| Formula | Space group | System | Method | Remark | E$_{f}$ [eV] |
|---|---|---|---|---|---|
| Ba$_{8}$Pt$_{2}$Pd$_{3}$ | C2/m | neutral antisite Pt on the Pd sublattice (site 2 of 2), 26-atom cell, chemical potentials of the pure elements | PET-OMAD-S (machine-learned potential) | - | -0.53 |
| TiHf$_{5}$C$_{5}$N | P2/m | neutral H interstitial, 24-atom cell, chemical potentials of the pure elements | r2SCAN+SOC | doubtful: it includes the strain energy of another functional's geometry | 1.16 |
| Co$_{4}$NiCu | R3 | neutral C interstitial, 24-atom cell, chemical potentials of the pure elements | DFT-HSE06 | doubtful: it includes the strain energy of another functional's geometry | 1.89 |
| YGe$_{2}$TaO$_{8}$ | I$\bar{4}$ | neutral Ge monovacancy (site 2 of 2), 24-atom cell, chemical potentials of the pure elements | WC | doubtful: it includes the strain energy of another functional's geometry | 10.86 |
| Ba$_{3}$CaIr$_{2}$O$_{9}$ | P$\bar{3}$m1 | neutral Ba monovacancy (site 2 of 2), 30-atom cell, chemical potentials of the pure elements | r2SCAN+rVV10 | doubtful: it includes the strain energy of another functional's geometry | 7.75 |
| Ti$_{4}$AlSiN$_{2}$ | P$\bar{6}$m2 | neutral antisite N on the Si sublattice, 32-atom cell, chemical potentials of the pure elements | DFT-r2SCAN | - | 0.91 |
| Ca$_{2}$Pd$_{3}$Sb$_{2}$ | C2/m | neutral Sb monovacancy, 28-atom cell, chemical potentials of the pure elements | DFT-HSE06 | doubtful: it includes the strain energy of another functional's geometry | 2.05 |
| Sr$_{4}$Zn | I4/mmm | neutral Sr monovacancy (13-fold site), 25-atom supercell, Zn-rich conditions | r2SCAN+rVV10 | - | 1.23 |
| In$_{7}$PAs$_{4}$Sb$_{2}$ | R3m | neutral antisite As on the In sublattice (site 3 of 7), 42-atom cell, chemical potentials of the pure elements | SevenNet-0 (machine-learned potential) | - | 0.45 |
| LiLuTe$_{2}$ | P$\bar{3}$m1 | neutral Te monovacancy, 36-atom cell, chemical potentials of the pure elements | r2SCAN+rVV10 | - | 4.37 |
| PbCdZn$_{6}$Se$_{8}$ | P$\bar{4}$2m | neutral Se monovacancy (4-fold site), 32-atom cell, chemical potentials of the pure elements | DFT-HSE06 | doubtful: it includes the strain energy of another functional's geometry | 3.07 |
| Sr$_{2}$MgS$_{3}$ | P$\bar{3}$m1 | neutral Mg monovacancy, 24-atom cell, chemical potentials of the pure elements | DFT-PBEsol | doubtful | 5.84 |